DFT results

| Formula | Symmetry | System | Functional | Result |
|---|---|---|---|---|
| monoclinic ordered Hg₀.₅Zn₀.₅S₀.₇₅Te₀.₂₅ | Pm, #6 | substitutional Ga impurity at the Zn site (site 2 of 4), 1 in 8 | DFT-PBEsol | calculated energy gap between occupied and unoccupied states 0.000 eV |
| orthorhombic CaCu₂In | Pmma, #51 | - | DFT-PBEsol | frequency of the lowest Γ-point optical mode (negative values denote imaginary frequencies) 67.60 cm^-1 |
| orthorhombic AuSn₄Sb₃ | Pmn2₁, #31 | (010)-oriented surface, 8.0 Å film | DFT (r2SCAN) | ionisation energy 4.8 eV |
| NaP | - | film with its surfaces parallel to the (001) planes, about 10 Å thick | vdW-DF | calculated energy gap 1.3 eV |